1. Mo(110), with half a layer of O in threefold hollows (2×1), band of the antisymmetric Mo-O stretch of O bonded to three Mo (the higher in wavenumber of 2 such; 8 modes per cell), 1.1 nm² surface cell: DFT (PBEsol) mean length of the stretching bonds 2.042 Å
2. gallium zinc oxide (amorphous, 1 Ga per 5 Zn), O vacancy holding one H (charge 0; as H on metal; the missing O was bonded to 1 Ga and 2 Zn; nearest metals Ga at 1.6 Å, Zn at 2.1 Å, Zn at 2.9 Å, Zn at 3.1 Å and Zn at 3.5 Å): r2SCAN meta-GGA (remark: not checked against measurements; a learned potential made the glass; this form is never the stable one in HSE06) standard deviation of the whole ESR pattern from In, Ga and H hyperfine splittings 1.0 mT, standard deviation of the whole ESR pattern from In, Ga and H hyperfine splittings (without the nucleus that adds most) 0.7 mT, participation ratio of the spin (as a share of a cell of about 150 atoms) 0.052
3. surface reaction N2H4(ads) + O(ads) → NH2NH(ads) + OH(ads) on Ru(0001) bearing 5.9 preadsorbed O per nm², supercell area of 1.02 nm²: optB88-vdW//rev-vdW-DF2 (remark: the same calculation in rev-vdW-DF2 missed its lab check on clean surfaces' barriers) reverse activation barrier from the separately adsorbed products 0.48 eV, energy of the transition state less that on the clean surface, both relative to the gas 0.37 eV
4. La-doped Pbcn HfO2 (6.25 cat.% La) with compensating O vacancies on 1.56% of O sites, no applied stress, one SQS realization with cell contents Hf30La2O63: HSE06 on r2SCAN+rVV10 geometries (remark: not checked against measurements) highest filled level relative to the polar Pca21 phase's (aligned at the anions) -0.21 eV, lowest empty level relative to the polar Pca21 phase's (aligned at the anions) -0.35 eV
5. amorphous SiO2 surface with OH at an areal density of 4.1 nm⁻², F atom (bonded to Si of the surface; one of 2 alike) of reacted NF3 (split into FNO (with O from the slab, with no bond to the surface) and 2 × F (on Si)), areal coverage of 0.69 per square nanometer: r2SCAN+rVV10 (remark: one small patch, and a learned potential made the glass; the surface is metastable, as it has a lower form; other products may be lower) bond length F-Si (to the surface) 1.58 Å, height above the adsorbate-free surface's top heavy atom -0.3 Å
6. reaction Ti(NH2)CpCl2* → TiCp(NH)Cl2* + H* on N/Ti-terminated TiN(100): RPBE//rev-vdW-DF2 (remark: further bonds break past the saddle) activation barrier from the adsorbed reactant 1.23 eV
7. beta-Si3N4 (0001) surface, 6.0 NH2/nm² + 6.0 NH/nm², reaction N-H* + Si(nPr)Cl3 → N-Si(nPr)Cl2* + HCl (first ligand exchange), 1.50 nm² supercell: transition-state theory on r2SCAN+rVV10 (remark: this method missed its lab check on barriers) log10 of the rate constant of crossing the barrier in s⁻¹ (from the adsorbed state, 300 °C) 7.1, log10 of the rate constant of crossing the barrier in s⁻¹ (from the adsorbed state, 400 °C) 7.8
8. one N atom replacing one O atom in amorphous In-Ga-Zn oxide (In:Ga:Zn atomic ratio 3:1:1), O site with Zn–O = 2.07 Å and In–O = 2.12, 2.16, 2.22 Å before defect formation: HISS (remark: a learned potential made the glass; not checked against measurements, and a related check on crystals missed; one site in one model) transition level below conduction band (+1/-1) 1.28 eV, transition level above valence band (+1/-1) 1.95 eV
9. HCHO adsorbed on amorphous HfO2 with 6.7 OH per nm², coverage 0.84 per nm², intact: RPBE-D3//r2SCAN+rVV10 (remark: not checked against measurements; one small patch, and a learned potential made the glass; at best metastable, as a reacted form is lower in r2SCAN+rVV10; a bond of the surface opens) adsorption energy (negative if bound) -0.59 eV
10. gaseous Ga(NMe2)2⁺, singlet, cation of: bis(dimethylamido)gallium: ωB97X-D3(BJ) Ga-N distance (center to ligand) 1.744 Å, N-Ga-N angle 180 degrees
11. ZnInGaO4 [R3m], Ge on In's site, ordered model, charge +1, no free-carrier scattering, 1e20 defects/cm³: PBEsol (partly with r2SCAN force constants) + T-matrix and Boltzmann transport (remark: the same calculation in r2SCAN missed its lab check on dopants that give free carriers; the real, disordered material conducts heat much less well) mean phonon-defect scattering rate from the mass change alone (0.5 THz) 0.0022 ns⁻¹, mean phonon-defect scattering rate from the mass change alone (1 THz) 0.034 ns⁻¹, mean phonon-defect scattering rate from the mass change alone (1.5 THz) 0.19 ns⁻¹, mean phonon-defect scattering rate from the mass change alone (2 THz) 0.48 ns⁻¹, mean phonon-defect scattering rate from the mass change alone (3 THz) 11 ns⁻¹, mean phonon-defect scattering rate from the mass change alone (4 THz) 12 ns⁻¹
12. Rh (rhodium) [Fm-3m], freestanding (100) thin film (t = 0.76 nm), 4-atomic-layer slab, ordered Cl adsorption on the top side at a coverage of 6.9 × 10¹⁴ atoms/cm², conduction along [001] at 300 K: RPBE on rescaled r2SCAN geometries (remark: not checked against measurements; for the clean film: functionals differ widely on its moments) ratio to the clean film's ballistic conductance (along the same crystal direction) 0.716
13. H interstitial near the amorphous HfO2/amorphous Al2O3 interface, 1.4 Å from interface 2 in a-Al2O3, bonded to 1 O for q = +1 and to 2 Hf for q = -1: HSE06 hybrid DFT (remark: one site in one model; not converged with the cell's size; its depth differs with its charge; this method missed its lab check; includes rebonding) mass-weighted displacement ΔQ between the charge states (+1/-1) 15.5 amu^½ Å
14. third transition state in the aqueous cleavage of the Si-Si bond of SiH-Si across the dimer of a nine-atom cage cut from Si(100) and capped with H (a cluster model of silicon) by HF2⁻, 3 further explicit waters, etchant at 1 mol/L, associative path; at this point: H transfer: B3LYP-D4/C-PCM Si-Si distance (bond to the leaving group) 4.270 Å, magnitude of the imaginary frequency 414 cm-1
15. organosilicate glass (SiCOH) with CH2 as a quarter of its bridges (modelled as Si32C16O48H32), reaction Si-C + HCl → Si-Cl + H-C of one molecule with one Si-C bond, at one 1.87 Å bond picked for a low transition state, with the attacked Si bonded to 2 O and 2 C, and the leaving C to 2 H and 2 Si at angles of 109°, 110° and 111° to the bond: transition-state theory on r2SCAN+rVV10 (remark: not checked against measurements; the glass is a bond-switching model; may be several orders of magnitude too high; no tunnelling or back reaction) log10 of the rate constant in s⁻¹ (once the molecule is beside the bond, 25 °C) -16.0, log10 of the rate per bond in s⁻¹ (in equilibrium with the gas at 1 bar, 25 °C) -16.0
16. the gas-phase reaction Rh(allyl)(CO)3 → Rh(allyl)(CO)2 + CO: a collision-limit estimate on r2SCAN-D4//PBE0-D3(BJ) (remark: not checked against measurements) log10 of an upper bound on the high-pressure rate constant in s⁻¹ (200 °C) 10.7, log10 of an upper bound on the high-pressure rate constant in s⁻¹ (300 °C) 11.9, log10 of an upper bound on the high-pressure rate constant in s⁻¹ (400 °C) 12.8
17. a free-standing (101) film of 8 cation layers cut from tetragonal (P42/nmc) ZrO2, indexed on a 3.6 × 3.6 × 5.2 Å cell, with 4 H2O taken up on each face per 45 Å² cell: r2SCAN+rVV10 (remark: not checked against measurements; sensitive to the arrangement of H; the k-mesh can miss a band edge) ionisation energy (mean of both faces) 5.89 eV, electron affinity (mean of both faces) 1.23 eV, calculated band gap (counting any surface states) 4.67 eV
18. w-AlN with Mg at 12.5% of the metal sites and charge-balancing vacancies at 4.17% of the N sites, no applied stress, one SQS realization with cell contents Al42Mg6N46: r2SCAN+rVV10 static permittivity perpendicular to c (at fixed strain) 8.09, static permittivity along c (at fixed strain) 9.73
19. Ruddlesden-Popper Ba3Sn2O7, stress-free, space group I4/mmm, the ideal Ruddlesden-Popper cell's axes a ≤ b: DFT (PBEsol) (remark: the same calculation in r2SCAN+rVV10 missed its lab check) soft-mode frequency along a 119 cm-1, soft-mode frequency along b 119 cm-1, soft-mode frequency along c 144 cm-1, soft-mode share of the ionic permittivity along a 0.23, soft-mode share of the ionic permittivity along b 0.23, soft-mode share of the ionic permittivity along c 0.40
20. Mo(HCl)(NH)Cl2 adsorbed on Mo/N-terminated β-Mo2N(001): rev-vdW-DF2 (remark: some starts fell apart, so it may be short-lived) net Bader charge on the adsorbate -0.91 e, work function change on adsorption (one adsorbate per 1.08 nm²) -0.38 eV, highest harmonic wavenumber of the adsorbate 3360 cm-1
21. the aqueous cleavage of the Si-O bond of Si(OH)3-OB(OH)3⁻ (a cluster model of borosilicate glass) by OH⁻, 3 further explicit waters, etchant at 1 mol/L, associative path: LC-ωPBE-D3(BJ)/SMD//B3LYP-D4 (remark: this method missed its lab check; the change with temperature is unreliable; continuum solvation is poor at so high a charge) log10 of the Eyring rate per bond in s⁻¹ (80 °C, 1 mol/L of etchant) 0.7
22. O vacancy close to the Al0.25Ga0.75N(0001)/Al2O3 interface, 0.8 Å into the amorphous Al2O3 from interface 1, the Ga face, (0001), of Al0.25Ga0.75N against Al2O3, total charge 0, reaction: the O vacancy + H2 → 2 H on its cations: r2SCAN + transition-state theory with a kT/h prefactor (remark: one path at one site in one model; an end point may not be fully relaxed; more than one step, with one saddle converged; the path dips below its end; the products have a lower arrangement; not checked against measurements) log10 of the zero-point-corrected reverse rate per second (at 125 °C) 3.2, log10 of the zero-point-corrected reverse rate per second (at 400 °C) 7.4
23. gas-phase reaction [Ge(OMe)2]2 → 2 Ge(OMe)2: ωB97M(2)//PBE0-D3(BJ) (remark: not checked against measurements) dissociation enthalpy at 298 K 104.1 kJ/mol
24. isolated neutral He–N atom pair, lowest-energy state found, ratio of the interatomic potential to the unscreened nuclear repulsion: scalar-relativistic r2SCAN (remark: not checked against measurements) screening function (0.6 Å apart) 0.0644, screening function (0.7 Å apart) 0.0425, screening function (0.8 Å apart) 0.0306, screening function (0.9 Å apart) 0.0247, screening function (1 Å apart) 0.0221, screening function (1.1 Å apart) 0.0213